[r2SCAN+rVV10//rev-vdW-DF2] the reaction Ru(acac)2(CO)2* + O* → Ru(acac)(CO)2* + CH3C(O)2CHC(CH3)O* on Ru(10-11), acac: acetylacetonate (remark: the same calculation in rev-vdW-DF2 missed its lab check; the saddle is only one stage's, and another may be higher; the barrier may be far too high, as the path may not begin at the reactant's lowest pose; DFT didn't follow the whole path): E_act vs. separately adsorbed reactants = 2.10 eV
[RPBE//rev-vdW-DF2] the reaction SiH4* + Br* → SiH3* + HBr* on Mo/Si-terminated tetragonal MoSi2(110): E_act vs. separately adsorbed reactants = 1.22 eV
[RPBE//rev-vdW-DF2] reaction Ti(CH3)2Cp2* + H* → Ti(CH3)2(Cp)* + CpH* on N/Ti-terminated TiN(100) (remark: only an estimate, as no saddle converged): E_act vs. separately adsorbed reactants = 2.48 eV
[RPBE//rev-vdW-DF2] reaction H2O2* + Cl* → OOH* + HCl* on Rh(111) precovered with 6.0 Cl per nm², 1.01 nm² of surface per periodic cell (remark: an adsorbed state may be short-lived; only an estimate, as no saddle converged): E_act vs. separately adsorbed reactants = 1.13 eV, reverse activation barrier from the separately adsorbed products = 0.17 eV
[rev-vdW-DF2] reaction CuCl* + Si(CH3)3* → Cu* + SiCl(CH3)3* on Cu(111) (remark: this method missed its lab check; the path's real top is probably higher; only an estimate, as no saddle converged): E_act vs. separately adsorbed reactants = 1.59 eV
[r2SCAN+rVV10//rev-vdW-DF2] reaction Cu(hfac)(vtms)* + H* → Cu(vtms)* + Hhfac* on Al/Cu-terminated θ-CuAl2(101), Hhfac: hexafluoroacetylacetone (enol), hfac: hexafluoroacetylacetonate, vtms: vinyltrimethylsilane, SiC5H12 (remark: the same calculation in rev-vdW-DF2 missed its lab check; only an estimate, as no saddle converged): E_act vs. separately adsorbed reactants = 1.20 eV
[optB88-vdW//rev-vdW-DF2] elementary step MoO2Br2(ads) + Si(ads) → MoO2Br(ads) + SiBr(ads) on Si-terminated Mo3Si(110) at a precoverage of 17.7 Si nm⁻², 1.35 nm² of surface per periodic cell (remark: the same calculation in rev-vdW-DF2 missed its lab check on clean surfaces' barriers; the surface itself rearranges; an adsorbed state may be short-lived; the layer rearranges into a higher form than its reference, and a lower one may exist; the search may have missed a lower arrangement of the layer; a lower path, on which other bonds change too, may exist; a lower minimum lies just before the saddle): E_act vs. separately adsorbed reactants = 0.21 eV
[optB88-vdW//rev-vdW-DF2] reaction Pt(CH3)3(Cp)* + O* → Pt(CH3)3* + cyclo[CH(O)CHCHCHCH]* on Pt(111) (remark: the same calculation in rev-vdW-DF2 missed its lab check; only an estimate, as no saddle converged): E_act vs. separately adsorbed reactants = 0.54 eV
[r2SCAN+rVV10//rev-vdW-DF2] reaction NH3* + F* → NH2* + HF* on Mo(321) precovered with 10.8 F per nm², 1.11 nm² of surface per periodic cell (remark: the same calculation in rev-vdW-DF2 missed its lab check on clean surfaces' barriers; a lower minimum lies just before the saddle): E_act vs. separately adsorbed reactants = 0.96 eV
[r2SCAN+rVV10//rev-vdW-DF2] reaction Ir(EtCp)(chd)* + O* → Ir(chd)* + cyclo[C(CH2CH3)(O)CHCHCHCH]* on Ir(211), chd: 1,3-cyclohexadiene (remark: the same calculation in rev-vdW-DF2 missed its lab check; an adsorbate's ring lies on the surface, and has nearly left its metal; a much lower path may exist; only an estimate, as no saddle converged): E_act vs. separately adsorbed reactants = 3.91 eV
[optB88-vdW//rev-vdW-DF2] the reaction N2H4* + Br* → NH2NH* + HBr* on Hf/N-terminated HfN(100) (remark: the same calculation in rev-vdW-DF2 missed its lab check; freeing the products takes more than this barrier; the path's real top is probably higher; probably too high; only an estimate, as no saddle converged; a reactant or product has no intact minimum): E_act vs. separately adsorbed reactants = 1.66 eV
[RPBE//rev-vdW-DF2] the reaction H2O* + I* → HI* + OH* on Ni/Si-terminated NiSi(010) (axes b < a < c): E_act vs. separately adsorbed reactants = 0.91 eV
[r2SCAN+rVV10//rev-vdW-DF2] *Al(N(CH3)2)2 + *RuCl2(CO)3 → *Al(N(CH3)2)2Cl + *RuCl(CO)3 step over the Al–Ru-terminated RuAl (110) facet (remark: the same calculation in rev-vdW-DF2 missed its lab check; the barrier may be too low, as DFT didn't follow the whole path; the slab's lower magnetic state isn't used): E_act vs. separately adsorbed reactants = 0.43 eV
[r2SCAN+rVV10//rev-vdW-DF2] the reaction TiCl4* + H* → TiCl3* + HCl* on Al-terminated Al3Ti(110) precovered with 17.1 H per nm², 1.4 nm² cell (remark: the same calculation in rev-vdW-DF2 missed its lab check on clean surfaces' barriers; an adsorbed state may be short-lived; the barrier may be far too high, as the path may not begin at the reactant's lowest pose; the surface itself rearranges; the layer rearranges into a higher form than its reference, and a lower one may exist; the search may have missed a lower arrangement of the layer): E_act vs. separately adsorbed reactants = 2.57 eV
[RPBE//rev-vdW-DF2] step ZrF4* + AlH3* → AlH3F* + ZrF3* on ZrAl3(110) (D0_23 structure, Al-terminated): E_act vs. separately adsorbed reactants = 1.25 eV
[rev-vdW-DF2] the reaction Ni(EtCp)2* + H* → Ni(EtCp)* + EtCpH* on Al-terminated Ni2Al3(10-11), EtCpH: 1-ethylcyclopentadiene (remark: this method missed its lab check; the path may rise further; only an estimate, as no saddle converged): E_act vs. separately adsorbed reactants = 1.04 eV
[rev-vdW-DF2] the reaction SiH4* + Cl* → SiH3* + HCl* on Si-terminated NbSi2(10-12) precovered with 9.1 Cl per nm², 1.53 nm² cell (remark: this method missed its lab check on clean surfaces' barriers; the surface itself rearranges; an adsorbed state may be short-lived; the layer rearranges into a higher form than its reference, and a lower one may exist; the layer has a lower arrangement that the search missed; the barrier may be too high, as the path starts above the reactants' lowest state; the search may have missed a lower arrangement of the layer; may include a further rebuilding of the surface): E_act vs. separately adsorbed reactants = 2.78 eV
[r2SCAN+rVV10//rev-vdW-DF2] NH3* + I* -> NH2* + HI* step on the Si-terminated Mo5Si3(110) slab (remark: the same calculation in rev-vdW-DF2 missed its lab check): E_act vs. separately adsorbed reactants = 2.02 eV
[r2SCAN+rVV10//rev-vdW-DF2] reaction Ni(iPr-dad)* + O* → Ni* + CH3CH(CH3)NCH(O)CHNCH(CH3)CH3* on Ni(111), iPr-dad: 1,4-diisopropyl-1,4-diazabutadiene (remark: the same calculation in rev-vdW-DF2 missed its lab check; the saddle is only one stage's, and another may be higher; DFT didn't follow the whole path): E_act vs. separately adsorbed reactants = 1.78 eV
[rev-vdW-DF2] Langmuir–Hinshelwood step Si3H8* + Cl* → SiH3SiH2SiH2* + HCl* on Cl-precovered (7.9 Cl per nm²), Si-terminated TaSi2(10-12), 1.53 nm² of surface per periodic cell (remark: this method missed its lab check on clean surfaces' barriers; the surface itself rearranges; the layer rearranges into a lower form than its reference; an adsorbed state may be short-lived; it may split as it lands; the layer has a lower arrangement that the search missed; the barrier may be too high, as the path starts above the reactants' lowest state; the layer rearranges into a higher form than its reference, and a lower one may exist; may include a further rebuilding of the surface): E_act vs. separately adsorbed reactants = 2.27 eV
[RPBE//rev-vdW-DF2] the reaction Ti(CH3)Cl3* + H* → TiCl3* + CH4* on Si/Ti-terminated Ti5Si3(0001) (remark: the program warned about an electronic state; a much lower path may exist): E_act vs. separately adsorbed reactants = 2.09 eV
[r2SCAN+rVV10//rev-vdW-DF2] MeC(NMe)2* + NH3* → MeC(NMe)(NHMe)* + NH2* on Co(0001), HMe-amd: N,N'-dimethylacetamidine, Me-amd: N,N'-dimethylacetamidinate (remark: the same calculation in rev-vdW-DF2 missed its lab check): E_act vs. separately adsorbed reactants = 1.04 eV
[rev-vdW-DF2] reaction ZrCpCl3* + H* → ZrCpCl2* + HCl* on Si-terminated ZrSi2(021) (axes c < a < b) (remark: this method missed its lab check; the barrier may be too low, as DFT didn't follow the whole path): E_act vs. separately adsorbed reactants = 1.90 eV
[rev-vdW-DF2] reaction between surface-bound Ta(CH3)NCl2 and one hydrogen adatom to give TaNCl2 and CH4, both adsorbed, on the N-terminated (10-11) face of epsilon-phase TaN (remark: this method missed its lab check): E_act vs. separately adsorbed reactants = 1.63 eV